Computed values

r2SCAN on HSE06 geometries predicts that the point defect Li(Ga) in beta-gallium oxide (space group C2/m, No. 12) (charge -1, spin 1/2, on the Ga site with 4 O at a mean 1.84 Å, about Cs symmetry, nucleus: Ga with 4 O at 1.83 to 1.86 Å, 4.27 Å from the atom with the most spin) has a C_Q(⁶⁹Ga) of 15.1 MHz and a net spin within the atom's Voronoi cell of -0.001 electrons. PBEsol on HSE06 geometries predicts that Al on Ga's site next to interstitial F in wurtzite GaN (space group P63mc) (charge 0, spin 1/2, about Cs symmetry, nucleus: Ga with 4 N at 1.96 to 1.97 Å, 2.56 Å from the atom with the most spin) (remark: this charge is never the stable one) has a C_Q(⁶⁹Ga) of 3.42 MHz and a net spin within the atom's Voronoi cell of 0.003 electrons.